Calculated properties

RPBE//rev-vdW-DF2 run on step ZrI4* + AlCl3* → AlCl3I* + ZrI3* on ZrAl3(110) (D0_23 structure, Al-terminated) finished: reaction barrier referenced to the separately adsorbed reactants = 2.12 eV
rev-vdW-DF2 run on reaction Ir(hfac)(CO)2* + O* → Ir(CF3C(O)CC(CF3)O)(CO)2* + OH* on Ir(100), hfac: hexafluoroacetylacetonate (remark: this method missed its lab check) finished: reaction barrier referenced to the separately adsorbed reactants = 1.10 eV
r2SCAN+rVV10//rev-vdW-DF2 run on reaction Ru(acac)2(CO)2* + H* → Ru(acac)(CO)2* + Hacac* on Al/Ru-terminated RuAl(110), Hacac: acetylacetone (enol), acac: acetylacetonate (remark: the same calculation in rev-vdW-DF2 missed its lab check; the energy of spin polarization is rev-vdW-DF2's; the saddle is only one stage's, and another may be higher; DFT didn't follow the whole path; the slab's lower magnetic state isn't used) finished: reaction barrier referenced to the separately adsorbed reactants = 2.50 eV
rev-vdW-DF2 run on surface reaction cod* + O* → cyclo[CCH2CH2CHCHCH2CH2CH]* + OH* on the (100) facet of Rh, cod: 1,5-cyclooctadiene (remark: this method missed its lab check) finished: reaction barrier referenced to the separately adsorbed reactants = 0.88 eV
rev-vdW-DF2 run on the reaction Ru(chd)(CO)3* + O* → Ru(CO)3* + cyclo[CH(O)CH2CH2CHCHCH]* on Ru(10-15), chd: 1,3-cyclohexadiene (remark: this method missed its lab check; the barrier may be far too high, as the path may not begin at the reactant's lowest pose; only an estimate, as no saddle converged) finished: reaction barrier referenced to the separately adsorbed reactants = 2.96 eV
r2SCAN+rVV10//rev-vdW-DF2 run on the reaction SiH4* + I* → SiH3* + HI* on Si-terminated tetragonal MoSi2(112) precovered with 5.6 I per nm², 1.24 nm² cell (remark: the same calculation in rev-vdW-DF2 missed its lab check on clean surfaces' barriers; the surface itself rearranges; the layer rearranges into a higher form than its reference, and a lower one may exist; the search may have missed a lower arrangement of the layer) finished: reaction barrier referenced to the separately adsorbed reactants = 1.57 eV
rev-vdW-DF2 run on bimolecular surface reaction of MoF6 and Si(CH3)3 adsorbates to MoF5 and SiF(CH3)3 adsorbates on the (110) face of molybdenum (remark: this method missed its lab check; an adsorbed state has a lower form, perhaps behind a barrier; a lower minimum lies just before the saddle; only an estimate, as no saddle converged; further bonds break past the saddle) finished: reaction barrier referenced to the separately adsorbed reactants = 0.19 eV